Calculated properties

With transition-state theory on r2SCAN+rVV10, we obtain for the reaction O-H* + MoCl5 → O-MoCl4* + HCl at a full inhibitor layer of bis(dimethylamino)dimethylsilane (bound by SiMe2(NMe2)2 + H* → SiC4H12N* + C2H7N; 2.1 per nm²) on amorphous SiO2 surface with an OH density of 4.1 nm⁻² (1.45 nm² slab cell, gas phase at 10 Pa) (remark: not checked against measurements; one patch of a glass that a learned potential made; the slab has a lower form; with estimated vibrations) a Arrhenius activation energy of the reaction from the adsorbed state (400 °C) of 1.15 eV, a log10 of the prefactor of the reaction from the adsorbed state in s⁻¹ (400 °C) of 13.2, a log10 of the rate constant of the reaction from the adsorbed state in s⁻¹ (400 °C) of 4.6, a log10 of the reverse rate constant in s⁻¹ (400 °C) of 10.5 and a log10 of the reaction probability per collision (400 °C) of -6.5.